* KYBe2F8 in R32: HSE06 hybrid DFT formation energy -3.62 eV/atom
* MgCd(BF4)F3 in R-3: r2SCAN+rVV10 formation energy -3.14 eV/atom
* AlV$_3$ in Pm-3m: r2SCAN meta-GGA formation energy -0.12 eV/atom
* RaTe in Fm-3m: r2SCAN meta-GGA formation energy -2.00 eV/atom
* AgBaSb in P6$_3$/mmc: HSE06 hybrid DFT formation energy -0.93 eV/atom
* F$_4$FeTl in P2$_1$/m: r2SCAN+U formation energy -2.44 eV/atom
* Ni$_2$SnZr$_2$ in P4/mbm: DFT (PBE) formation energy -0.58 eV/atom
* AlCaF$_6$Li (LiCAF): r2SCAN meta-GGA formation energy -3.87 eV/atom
* NaLaO2 in Pnma: r2SCAN meta-GGA formation energy -2.86 eV/atom
* Ba$_2$BiTe in C2/m: r2SCAN+rVV10 formation energy -1.56 eV/atom
* Ag$_5$Li$_7$Se$_6$ in P1: r2SCAN meta-GGA formation energy -0.88 eV/atom
* KLiMnO2 in C2/m: r2SCAN meta-GGA formation energy -1.81 eV/atom
* HLiS in Ama2: DFT (PBE) formation energy -0.78 eV/atom [experiment: HLiS (phase not stated): formation enthalpy -254.4 kJ/mol]
* Ag$_2$F$_9$Rb$_2$ in Cm: r2SCAN meta-GGA formation energy -1.74 eV/atom
* BrCl$_2$Rb in P6$_2$22: r2SCAN meta-GGA formation energy -1.11 eV/atom [experiment: BrCl2Rb (phase not stated): formation enthalpy -116.2 kcal/mol (298 K)]
* 4H-AgI in P63mc: r2SCAN+D4 formation energy -0.29 eV/atom [experiment: AgI (phase not stated): formation enthalpy -61.84 kJ/mol (298 K)]